First-principles data

a single H adatom on Ru(0001) | PBEsol (remark: the same calculation in r2SCAN+rVV10 missed its lab check on barriers) | Ea for hopping along the fast-diffusion direction: 0.154 eV
a single Co adatom on Cu(100) under 1.5% of biaxial tension | r2SCAN+rVV10 (remark: not checked against measurements) | Ea for hopping along the fast-diffusion direction: 0.662 eV | surface exchange barrier: 0.789 eV
Mo adatom (single) on Mo(110), top layer Mo_3Pb in composition | PBEsol (remark: not checked against measurements; the adatom is metastable, as it's lower once it enters or rearranges the surface; the added element's arrangement is assumed) | Ea for hopping along the fast-diffusion direction: 1.539 eV | surface exchange barrier: 1.680 eV
W adatom (single) on W(110), top layer W_3Pb in composition | r2SCAN+rVV10 (remark: not checked against measurements; the adatom is metastable, as it's lower once it enters or rearranges the surface; it may sink or react before it hops; the added element's arrangement is assumed) | Ea for hopping along the fast-diffusion direction: 2.269 eV | surface exchange barrier: 1.671 eV